DFT results

With HSE06, we obtain for WCrMo (space group Fmm2) a calculated band gap of 0.00 eV. With BEEF-vdW, we obtain for ordered Mg$_{0.2}$Cd$_{0.8}$Se (space group I-4m2) a lowest optical phonon at the zone centre (negative if imaginary) of 29.74 cm⁻¹. Calculations on β-BiAsO$_4$ with LDA yield a formation energy of -1.61 eV/atom. Measurements on BiAsO4 (phase not stated) find a formation enthalpy of -795.21 kJ/mol (298.15 K). With SevenNet-0 (machine-learned potential), we obtain for ordered Mg$_{0.5}$Cd$_{0.25}$Hg$_{0.25}$Se (space group Pm) (on the lattice of Mg2CdHgTe4) a lowest optical phonon at the zone centre (negative if imaginary) of 32.52 cm⁻¹. Calculations on CsTl$_2$NbTe$_4$ (space group I-42m) with AM05 yield a formation energy of -0.44 eV/atom. Calculations on Mg3ZnO4 (space group P4/nmm) (-0.75% biaxial strain in the (001) plane) with HSE06 yield a calculated smallest direct gap of 5.375 eV. With PBEsol, we obtain for Zr$_2$PdAu (space group P4/mmm) a bulk modulus of 142 GPa. Calculations on CaZnAgGa (space group F-43m) with PBEsol yield a lowest optical phonon at the zone centre (negative if imaginary) of 88.01 cm⁻¹.